Computed values

With r²SCAN, we obtain for an O atom (bonded to 2 In and 2 Zn at 2.01 to 2.17 Å) in amorphous In-Zn oxide (In:Zn = 1:2) (defect-free, quenched sample 6) (remark: such values missed their lab check; a learned potential made the glass) a ¹⁷O QCC (C_Q) of -1.22 MHz and a quadrupolar asymmetry parameter ηQ of 0.49.
Calculations on the carbon-nitrogen pair (CO–NO) in polar orthorhombic hafnium oxide in Pca2₁ (charge +1, at a 4-fold site of O, C1 symmetry, local vibrational mode: the only one, mainly a stretch of N-C) with RPBE at r2SCAN's lattice (remark: its lab check passed, but had no case like this) yield a harmonic wavenumber ν̃ of 1309 cm⁻¹.
Calculations on an O atom (bonded to 1 In, 1 Ga and 1 Zn; 3.65 Å from the defect) at an O vacancy with one H 3.4 Å away (charge -1; as H on metal; the missing O was bonded to 1 Ga and 3 Zn; the metals nearest to the vacant site are Zn at 1.5 Å, Ga at 1.6 Å, Zn at 2.8 Å, Zn at 3.3 Å and Zn at 3.4 Å) in amorphous indium gallium zinc oxide with an atomic ratio of In:Ga:Zn = 1:1:2 with HSE06 on r2SCAN geometries (remark: such values missed their lab check; a learned potential made the glass; metals trap two of the electrons, and in HSE06 such forms are almost never as stable as charge +1) yield a ¹⁷O QCC (C_Q) of 3.26 MHz.
With PBEsol, we obtain for a random distribution of interstitial oxygen in Al₃Ni₂ in P-3m1 (3.0 per 100 lattice sites, begun near sites of Ni, with those atoms pushed between the sites instead) (remark: not fully relaxed) a crystallographic density Dx of 4.92 g/cm^3 and a volume change relative to the perfect crystal with the same number of lattice sites (uncertainty at least 0.5 percentage points) of 0.6 %.
With r²SCAN, we obtain for S at a Σ = 13 (31-40)[0001] symmetric tilt GB in hexagonal close-packed Ru (substituted for the most compressed Ru atom, one solute atom per 0.83 nm² of grain boundary) (remark: this method missed its lab check) a solute binding energy relative to a substitutional site in bulk Ru, negative if bound of -1.94 eV.
Calculations on the zinc-sodium pair (Zn_Si–Naᵢ) in c-silicon (total magnetic moment 1 μB for q = 0 and 0 μB for q = -1) with HSE06 + one-dimensional multiphonon theory (remark: from an extrapolated curve; near or past the s-wave limit, so it only shows fast capture; such values missed their lab check badly, and real capture can be far faster) yield a σp(T = 300 K) for direct multiphonon capture of a hole at a defect of charge -1 of 1e-13 cm², a σp(T = 150 K) for direct multiphonon capture of a hole at a defect of charge -1 of 9.5e-14 cm², a σp(T = 450 K) for direct multiphonon capture of a hole at a defect of charge -1 of 1.1e-13 cm², a direct multiphonon hole capture coefficient at 300 K for the defect in charge state -1 of 1.6e-06 cm³/s and an activation energy of the hole capture cross section near 300 K for charge state -1 of 0.01 eV.
With HSE06 on r2SCAN geometries, we obtain for interstitially incorporated Ca in amorphous TiO₂ (EF − E_VBM = Eg/2) (remark: not checked against measurements; a learned potential made the glass) a stable charge state q of 2 e.
With r2SCAN ΔSCF on r2SCAN+rVV10 geometries, we obtain for an O atom (in C2H6ClO3Si; bonded to O and C; accepting an H bond from O) of the adsorbed product of the step O-SiMe2Cl* + O3 → O-SiMeCl(OOOMe)* (earlier: SiMe2Cl2 binds at O-H and loses Cl as HCl) on α-cristobalite SiO2(101) with 4.9 single silanols per nm² (coverage 0.61 per nm²) (remark: not checked against measurements; the product may have lower forms; less sure, as electrons probably drifted into a level that the hole pulls down) a ΔBE(O 1s) vs. O bonded to O in O₃(g) of -1.74 eV and a final-state contribution to the O 1s core-level shift relative to O bonded to O in gas-phase O₃ of -1.50 eV.
With rev-vdW-DF2, we obtain for the reaction Al(N(CH3)2)(acac)* → Al(acac)* + N(CH3)2* on Al/Cu-terminated θ-CuAl2(101) (acac: acetylacetonate) an Al-N bond length in the transition state (breaking bond) of 3.20 Å, an imaginary frequency of the transition state (magnitude, rigid slab) of 139 cm⁻¹, a total net Bader charge of the adsorbed species in the TS geometry of 0.07 e and a ZPE difference between transition state and initial state of -0.02 eV.
Calculations on a short-circuited NiAl/PbTiO₃/NiAl (001) heterostructure with Ni-terminated NiAl and with PbTiO₃ in the tetragonal P4mm phase (film of 16 cation layers, bottom termination TiO₂, top termination PbO, CsCl-structure NiAl electrodes matched to the film lattice, ideal abrupt interfaces, single-domain, P directed away from the bottom interface) with HSE06 band edges on the r2SCAN+rVV10 line-up (remark: this method missed its lab check) yield an electron injection barrier at the electrode from which the polarization points away of 1.50 eV, an electron SBH at the interface on the head side of the polarization vector of 0.93 eV, a p-type Schottky barrier with polarisation pointing away from the interface of 1.43 eV and a Schottky barrier for holes ΦBp (P toward the contact) of 1.99 eV.
With HSE06 on r2SCAN geometries, we obtain for an O atom (bonded to 3 In and 1 Zn; to 2 In and 2 Zn without the defect; 2.80 Å from the defect) at an O vacancy holding one H (charge -1; as H on metal; the missing O was bonded to 2 In and 2 Zn; nearest metals Zn at 1.8 Å, In at 1.8 Å, Zn at 2.3 Å, In at 2.3 Å and Zn at 3.3 Å) in amorphous indium zinc oxide with an atomic In:Zn ratio of 2:1 (remark: such values missed their lab check; a learned potential made the glass; the structure isn't a minimum in HSE06; it may ionize in a larger cell; metals trap two of the electrons, and in HSE06 such forms are almost never as stable as charge +1) a ¹⁷O QCC (C_Q) of 3.24 MHz.
With harmonic transition-state theory on r2SCAN+rVV10//rev-vdW-DF2, we obtain for the reaction HfCpCl3* + H* → HfCpCl2* + HCl* on Si-terminated HfSi(210) (axes b < c < a) (remark: the same calculation in rev-vdW-DF2 missed its lab check on barriers; a reactant or product has no intact minimum) a log10 of the forward reaction rate per site in s⁻¹ at unit coverages and 200 °C of -7.8, a log10 of the forward reaction rate per site in s⁻¹ at unit coverages and 300 °C of -4.0 and a log10 of the forward reaction rate per site in s⁻¹ at unit coverages and 400 °C of -1.3.
With r2SCAN with half a core hole, we obtain for an O atom (neighbours In at 2.08 Å (which has 5 O), In at 2.09 Å (4 O), In at 2.18 Å (6 O); 2.61 Å from the defect) at an O vacancy (charge 0; the missing O was bonded to 3 In and 1 Zn; nearest metals In at 1.7 Å, Zn at 1.9 Å, In at 2.5 Å, In at 2.6 Å and In at 3.2 Å) in amorphous indium gallium zinc oxide with an atomic ratio of In:Ga:Zn = 2:1:3 (broadened by 1 eV, energy scale aligned to the experimental peak of ZnO) (remark: such values missed their lab check; a learned potential made the glass; includes a lasting rearrangement of the glass) an O K-edge absorption onset at a cross section of 0.25 Mb of 530.39 eV, an absorption-weighted mean photon energy ⟨E⟩ at the O K edge from 528 to 548 eV of 538.49 eV, an O K-edge NEXAFS peak position (1st of 3) of 533.8 eV, an E_peak (O K-edge XAS, 2nd of 3 peaks) of 537.3 eV and a hν at O K-edge XAS peak 3 of 3 of 539.4 eV.
Calculations on the etch step (*N)SiF3 + SF4(g) → *N(SF3) + SiF4(g) (SF4 breaking the last Si-N back bond; once the site has reacted with 2 HF; the site also has a dative bond) on β-Si₃N₄(0001) with NH₂ and NH coverages of 6.0 and 6.0 nm⁻² (1.50 nm² surface cell) with HSE06-D3(BJ)//r2SCAN+rVV10 (remark: r2SCAN+rVV10 missed its lab check on barriers; a higher saddle may lie on the way; other bonds change too; the reference surface relaxed to a lower form; the saddle covers only a later part of the step; the saddle covers only part of the step) yield a backward barrier from a reaction intermediate of 1.30 eV.
With ωB97X-D3(BJ), we obtain for the transition state of the gas-phase ligand exchange Rh(hfac)(CO)2 + SiH2Cl2 → RhCl(CO)2 + SiH2ClOC(CF3)(CHC(CF3)(O)) (singlet path; hfac: hexafluoroacetylacetonate) a r(Si–O) for the bond being formed of 1.82 Å and a forming-bond Si-O Mayer BO of 0.64.
With ωB97M-V//r2SCAN+rVV10, we obtain for the etch reaction SnF4(s) + CF3COOH(g) → SnF3(CF3COO)(g) + HF(g) of SnF₄ bulk in I4/mmm (remark: only r2SCAN+rVV10 has a lab check's verdict) an overall reaction energy per atom removed of 1.94 eV.
Calculations on the fluorine-nitrogen pair (FO–NO) in rutile tin dioxide in P4₂/mnm (charge +1, spin 1/2, about C2v symmetry, nucleus: O with 3 Sn at 2.07 Å, 2.94 Å from the atom with the most spin, mean of 4 alike) with PBEsol on HSE06 geometries yield a ¹⁷O isotropic hyperfine coupling constant of 0.05 MHz, a uniaxial hyperfine constant b of the oxygen-17 nucleus (A∥ = a + 2b) of -2.78 MHz, an e²qQ/h for ¹⁷O of 6.16 MHz and a net unpaired spin inside the atomic Voronoi polyhedron of 0.014 electrons.
Calculations on the aqueous cleavage of the Sc-N bond of Sc(OH)2(H2O)-NHSc(OH)2(H2O) (a cluster model of ScN) by HF (3 further explicit waters, etchant at 1 mol/L, a path on which the metal first binds the new group) with PBE0-D3(BJ)/SMD//B3LYP-D4 (remark: this method missed its lab check; the change with temperature is unreliable; the metal has fewer neighbors than in many solids, so may react far more easily than its film; the metal may hold too few waters; ωB97M-V's barriers on metals are below measured ones; forms with a further bridge, which can be much lower, were left out) yield a log10 of the per-bond transition state theory rate in s⁻¹ at 80 °C in 1 M etchant of 5.6.
With transition-state theory on r2SCAN+rVV10 with PBEsol's prefactor, we obtain for an isolated Mg adatom at a close-packed step edge of Ta(110) (remark: this method missed its lab check on barriers; the slab's magnetism may be an artefact) a hop frequency per pathway for crossing the descending step at 25 °C of 230 s⁻¹, a hop frequency per pathway for crossing the descending step at 100 °C of 25000 s⁻¹, a hop frequency per pathway for crossing the descending step at 250 °C of 5e+06 s⁻¹ and a hop frequency per pathway for crossing the descending step at 400 °C of 9.4e+07 s⁻¹.
Calculations on the magnesium-tantalum pair (MgHf–TaHf) in ordered Hf₀.₅Zr₀.₅O₂ in Pc (polar orthorhombic phase, Hf and Zr in alternate (001) planes, charge 0, spin 1/2, about C1 symmetry, nucleus: Hf with 7 O at 2.02 to 2.27 Å, 2.27 Å from the atom with the most spin) with r2SCAN on HSE06 geometries yield a net unpaired spin inside the atomic Voronoi polyhedron of -0.012 electrons.
Calculations on the gas-phase ligand exchange CuI + Al(CH3)2Cl → CuCl + Al(CH3)2I with ωB97X-D3(BJ) yield a ΔSr(T = 298 K, P = 1 bar) of 0.3 J/(mol K) and a ΔZPE of reaction of -0.5 kJ/mol.
With PBEsol, we obtain for w-ZnO:Ca with Ca at 25% of cation sites ((0001) thin film under +2% biaxial strain, one quasirandom Zn₃₆Ca₁₂O₄₈ supercell, monodomain state) (remark: not checked against measurements) an e33 piezoelectric coefficient of 1.94 C/m2, an e31 piezoelectric coefficient of -0.49 C/m2, an e15 piezoelectric coefficient of -0.33 C/m2 and an e31,eff of a substrate-clamped thin film of -1.95 C/m2.
Calculations on the reaction Mo(N(CH3)2)4(g) + 6 SiH2I2(g) → MoSi2(s) + 4 SiHI3(g) + 4 CH3NCH2(g) + 6 H2(g) with optB88-vdW//rev-vdW-DF2 (remark: this method missed its lab check, putting depositions too far uphill) yield a ΔE_elec of reaction of 1.92 eV, a reaction free energy at 200 °C with each gas at 1 bar of -3.01 eV, a reaction free energy at 300 °C with each gas at 1 bar of -3.88 eV and a reaction free energy at 400 °C with each gas at 1 bar of -4.76 eV.
Calculations on the band of the bend of OH bonded to two Zn (mixed with the bend of OH bonded to Ga; the higher in wavenumber of 2 such; one mode per cell) at the reacting site before the step O-SiH2(NEt2)* + H2O → O-SiH2(OH)* + HNEt2 (earlier: SiH2(NEt2)2 binds at O-H and loses NEt2 as HNEt2) on amorphous InGaZnO₄ slab bearing 6.9 OH per square nanometer of surface (cell area 1.2 nm²) with r2SCAN+rVV10 (remark: one small patch, and a learned potential made the glass) yield a contribution of the assigned motion to the band of 71 %.
Calculations on Nb adatom on a free-standing GaSe monolayer containing a single top-layer Se vacancy with HSE06+rVV10 on r2SCAN+rVV10 geometries (remark: not checked against measurements; a trap on the path costs more to leave; from below, a trap on the path costs more to leave; assumes that the spin changes freely; leaving the opening costs more; this method shows no barrier at that structure) yield an energy barrier for penetration through the sheet from below, measured from the landing site of -0.05 eV.
Calculations on a Zn atom (bonded to 4 O at 1.89 to 2.00 Å) in amorphous indium gallium zinc oxide with an atomic ratio of In:Ga:Zn = 2:1:1 (pristine structure from quench run 8) with HSE06 on r2SCAN geometries (remark: such values missed their lab check; a learned potential made the glass) yield a ⁶⁷Zn quadrupole coupling constant (C_Q) of -16.9 MHz.
Calculations on a C atom (in a molecule with no bond to the surface; bonded to 3 H and C; one of 4 alike) of intact adsorbed Hf(NEtMe)4 on hydroxylated α-Al2O3(0001), with 15.3 bridging OH per nm² (coverage 0.73 per nm²) with HSE06 ΔSCF on r2SCAN+rVV10 geometries (remark: its lab check passed, but had no case like this) yield an EB(C 1s) (adsorbate-free surface E_vac = 0, calibrated to one experimental line) of 289.73 eV.
With a mean-field microkinetic model on RPBE//rev-vdW-DF2 (worse than guessing on published processes), we obtain for thermal ALD of TiSi2 on Si-terminated C49-TiSi2(021) (axes a < c < b) from Ti(CH3)2Cp2, then SiH4 (doses: 10 Pa for 2 s then 100 Pa for 10 s, with 5 s purges) (remark: this model missed its lab check; the model has no sink for the precursor's carbon, so any that stays limits growth; no growth of TiSi2; that may be false, as this functional puts deposition too far uphill) a net Si loading per cycle at T = 100 °C of 0.00 atoms/nm², a net Ti loading per cycle at T = 100 °C of 0.00 atoms/nm², a net Si loading per cycle at T = 200 °C of 0.00 atoms/nm², a net Ti loading per cycle at T = 200 °C of 0.00 atoms/nm², a net Si loading per cycle at T = 300 °C of 0.017 atoms/nm² and a net Ti loading per cycle at T = 300 °C of 0.00 atoms/nm².
Calculations on the aqueous cleavage of the Ge-Si bond of GeH2F-SiH3 (a cluster model of SiGe) by water (3 further explicit waters, in pure water, direct path with no adduct) with ωB97M-V/SMD//B3LYP-D4 (remark: this method missed its lab check; ωB97M-V's barriers for Ge and SiGe are far above those from measured etch rates) yield an in vacuo electronic energy contribution to the free energy of activation at 25 °C of 183.6 kJ/mol, a continuum solvation contribution to ΔG‡ at 25 °C of -53.8 kJ/mol, a ZPE part of the Gibbs barrier (25 °C) of -4.1 kJ/mol, a thermal correction to ΔH‡ at 25 °C (ZPE not included) of 0.6 kJ/mol and a −TΔ‡S (25 °C) of 39.7 kJ/mol.
Calculations on an intermediate in the gas-phase ligand metathesis RuOF₄ + Al(CH₃)₂Cl → RuOClF₃ + Al(CH₃)₂F (spin singlet, original and newly formed bonds coexisting) with PBE0-D3(BJ)//ωB97X-D3(BJ) (remark: not checked against measurements) yield an enthalpy change from the free reactants at 298 K of -110.6 kJ/mol.
With LC-ωPBE-D3(BJ)/SMD//B3LYP-D4, we obtain for the aqueous cleavage of the Si-C bond of Si(OH)3-CH3 (a cluster model of a low-k organosilicate) by water (no further explicit waters, etchant at 1 mol/L, direct path with no adduct) (remark: this method missed its lab check) a largest free energy barrier at 25 °C measured from the reactants or any preceding minimum of 210.3 kJ/mol and a base-10 logarithm of the per-bond Eyring rate (s⁻¹) in neat water at 25 °C of -24.0.
Calculations on La on B's site in zinc-blende BP in F-43m (neutral, La relaxed off the site) with PBEsol (partly with r2SCAN force constants) + T-matrix (remark: not checked against measurements; from a small supercell, whose images affect the defect strongly; the force constants are rough) yield a minimum resonant phonon-scattering frequency, sharp or broad, from the phase shifts δ(ω) of 1.5 THz.